Computed values

formula	system	theory	remark	electronic energy of the doublet relative to the quartet [eV]
gaseous CoMe(CO)⁺	quartet, cation of: carbonyl(methyl)cobalt	r2SCAN-D4//ωB97X-D3(BJ)	the doublet is spin-contaminated, so the true gap may differ much	0.01
gaseous MoO(Me-amd)	name: (N,N'-dimethylacetamidinato)oxomolybdenum	r2SCAN-D4//ωB97X-D3(BJ)	the doublet is spin-contaminated, so the true gap may differ much	0.40
gaseous MoF2(NH2)	name: amidodifluoromolybdenum	B2GP-PLYP-D3(BJ)//ωB97X-D3(BJ)	the doublet is spin-contaminated, so the true gap may differ much	0.60
gaseous NiOBr	name: bromooxonickel	ωB97M-V//ωB97X-D3(BJ)	the doublet is spin-contaminated, so the true gap may differ much	0.21
gaseous TiCpH⁻	quartet, anion of: (cyclopentadienyl)hydridotitanium	B2GP-PLYP-D3(BJ)//ωB97X-D3(BJ)	the doublet is spin-contaminated, so the true gap may differ much; a ground state's spin is unsure; more diffuse functions might bind the anion more	0.21
gaseous Mo(MeCp)2⁺	quartet, cation of: bis(methylcyclopentadienyl)molybdenum	ωB97M-V//ωB97X-D3(BJ)	the doublet is spin-contaminated, so the true gap may differ much	0.56
gaseous ZrCpBr⁻	quartet, anion of: bromo(cyclopentadienyl)zirconium	B2GP-PLYP-D3(BJ)//ωB97X-D3(BJ)	the doublet is spin-contaminated, so the true gap may differ much; a ground state's spin is unsure	0.08
gaseous MoCpCl2	name: dichloro(cyclopentadienyl)molybdenum	r2SCAN-D4//ωB97X-D3(BJ)	the doublet is spin-contaminated, so the true gap may differ much	0.22
gaseous IrCl⁺	quartet, cation of: iridium monochloride	r2SCAN-D4//ωB97X-D3(BJ)	the doublet is spin-contaminated, so the true gap may differ much	0.42
gaseous IrOF3⁻	quartet, anion of: trifluorooxoiridium	ωB97M-V//ωB97X-D3(BJ)	a ground state's spin is unsure	0.01
gaseous RuI(CO)	name: carbonyliodoruthenium	r2SCAN-D4//ωB97X-D3(BJ)	a ground state's spin is unsure	0.01
gaseous TiCl	name: titanium monochloride	ωB97M-V//ωB97X-D3(BJ)	the doublet is spin-contaminated, so the true gap may differ much	0.30